Computed values

Ba2SrSi3O9 in R-3m / optB86b-vdW / calculated VBM–CBM gap 4.07 eV
TaNbMoP3 in Cm, (010) surface, 9.8 Å film / r²SCAN+SOC / calculated VBM–CBM gap 0.00 eV